NaLi$_{3}$Be$_{2}$Te$_{4}$ (Cm, monoclinic)
functional: DFT-PBEsol
hole effective mass (harmonic mean over directions): 0.440 m_0
arithmetic mean of the Voigt and Reuss shear moduli: 11.94 GPa
Hill Young's modulus E$_{H}$: 31.33 GPa
maximum zone-centre phonon frequency ω$_{max}$ of the modelled cell: 446.6 cm⁻¹
ν (Hill average): 0.312
longitudinal sound velocity v$_{l}$ (polycrystalline): 3.206 km/s

CaCsRbSe4Th (P2/m)
functional: DFT (r2SCAN)
remark: doubtful
hole effective mass (harmonic mean over directions): 0.771 m_0

Zn4SSeTe2 (I-42m, No. 121)
functional: DFT (r2SCAN)
hole effective mass (harmonic mean over directions): 0.269 m_0

Li$_{2}$InAlS$_{4}$ (I$\bar{4}$, tetragonal)
functional: DFT (r2SCAN)
hole effective mass (harmonic mean over directions): 0.908 m_0
maximum zone-centre phonon frequency ω$_{max}$ of the modelled cell: 432.7 cm⁻¹

CsRbMg3SiAs4 (P2)
functional: DFT-PBEsol
hole effective mass (harmonic mean over directions): 0.864 m_0
arithmetic mean of the Voigt and Reuss shear moduli: 16.82 GPa
Hill Young's modulus E$_{H}$: 41.20 GPa
maximum zone-centre phonon frequency ω$_{max}$ of the modelled cell: 370.6 cm⁻¹
E$_{mix}$ (ref. Rb$_{2}$Mg$_{3}$SiAs$_{4}$ and Cs$_{2}$Mg$_{3}$SiAs$_{4}$, both C222): 0.577 meV per atom
ν (Hill average): 0.225

HgZn$_{5}$S$_{3}$Se$_{3}$ (P3m1, trigonal)
functional: mBJ
hole effective mass (harmonic mean over directions): 0.578 m_0

Li2PbF6 (P-31m)
functional: optB88-vdW
remark: doubtful
hole effective mass (harmonic mean over directions): 7.888 m_0

CaPdO3 (Cmcm)
functional: TASK
remark: doubtful
hole effective mass (harmonic mean over directions): 2.147 m_0

Fr2K3Cl5 (C2/m)
functional: DFT-PBEsol
remark: doubtful
hole effective mass (harmonic mean over directions): 1.840 m_0

Ag$_{2}$AlGaSe$_{2}$Te$_{2}$ (C2, monoclinic)
functional: r2SCAN+D3(BJ)-ATM
hole effective mass (harmonic mean over directions): 0.365 m_0

Mg2ZnCdTe4 (Pm)
functional: PBEsol+D3(BJ)
hole effective mass (harmonic mean over directions): 0.309 m_0

Ga$_{3}$Al$_{4}$Sb$_{7}$ (I$\bar{4}$m2, tetragonal)
functional: DFT-PBEsol
hole effective mass (harmonic mean over directions): 0.110 m_0
arithmetic mean of the Voigt and Reuss shear moduli: 29.99 GPa
Hill Young's modulus E$_{H}$: 75.67 GPa
C11: 98.40 GPa
C12: 21.42 GPa

RbYO$_{2}$ (P6$_{3}$/mmc, hexagonal)
functional: LAK
remark: doubtful
hole effective mass (harmonic mean over directions): 1.629 m_0

Sr$_{4}$SnS$_{5}$ (R$\bar{3}$m, rhombohedral)
functional: DFT-PBEsol
hole effective mass (harmonic mean over directions): 3.551 m_0
arithmetic mean of the Voigt and Reuss shear moduli: 33.09 GPa
Hill Young's modulus E$_{H}$: 82.61 GPa
C11: 95.47 GPa
C12: 28.48 GPa

Sb$_{2}$Te$_{3}$ (Fdd2, orthorhombic)
functional: DFT (r2SCAN)
remark: doubtful: the gap is so narrow that the bands may be inverted
hole effective mass (harmonic mean over directions): 0.147 m_0
measured: Sb2Te3 (R-3m): hole mass = 0.34 m_e (lower valence band, pocket principal axis m2)

Na2CuAsS4 (I-42m)
functional: TASK
remark: doubtful
hole effective mass (harmonic mean over directions): 3.885 m_0